Computed values

double perovskite La2NiO6Ti by r2SCAN+U → pressure derivative of the highest mode frequency 6.3 cm-1/GPa, mode Grüneisen parameter of the highest-frequency phonon 1.49, minimum mode Grüneisen parameter for frequencies at or above 50 cm-1 -1.7, bulk modulus 167 GPa
CaZnOS (P63mc) by r²SCAN → pressure derivative of the highest mode frequency 6.5 cm-1/GPa, mode Grüneisen parameter of the highest-frequency phonon 0.82, minimum mode Grüneisen parameter for frequencies at or above 50 cm-1 0.5, bulk modulus 78 GPa
Ag2CuSbSe4 (I-42m, tetragonal) by r2SCAN+rVV10 → pressure derivative of the highest mode frequency 4.5 cm-1/GPa, mode Grüneisen parameter of the highest-frequency phonon 1.18, minimum mode Grüneisen parameter for frequencies at or above 50 cm-1 -0.9, bulk modulus 57 GPa
strontium chromium phosphide (SrCr2P2) (I4/mmm, tetragonal) by r²SCAN → pressure derivative of the highest mode frequency 5.3 cm-1/GPa, mode Grüneisen parameter of the highest-frequency phonon 0.98, minimum mode Grüneisen parameter for frequencies at or above 50 cm-1 0.83, bulk modulus 64 GPa
elpasolite Cs2F6NaSc (Fm-3m, cubic) by r²SCAN → pressure derivative of the highest mode frequency 7.7 cm-1/GPa, mode Grüneisen parameter of the highest-frequency phonon 0.66, minimum mode Grüneisen parameter for frequencies at or above 50 cm-1 0.48, bulk modulus 41 GPa
Cd8SeTe7 (F-43m, cubic) by r2SCAN+rVV10 → pressure derivative of the highest mode frequency 7.8 cm-1/GPa, mode Grüneisen parameter of the highest-frequency phonon 2.10, minimum mode Grüneisen parameter for frequencies at or above 50 cm-1 0.6, bulk modulus 44 GPa
iron aluminum silicide (Fe3AlSi2) (P4/mmm, tetragonal) by r²SCAN → pressure derivative of the highest mode frequency 2.9 cm-1/GPa, mode Grüneisen parameter of the highest-frequency phonon 1.58, minimum mode Grüneisen parameter for frequencies at or above 50 cm-1 1.49, bulk modulus 245 GPa
bixbyite La2O3 by r²SCAN → pressure derivative of the highest mode frequency 5.8 cm-1/GPa, mode Grüneisen parameter of the highest-frequency phonon 1.36, minimum mode Grüneisen parameter for frequencies at or above 50 cm-1 -1.4, bulk modulus 119 GPa; vs measured: La2O3 (A-type hexagonal, P-3m1): bulk modulus = 113 GPa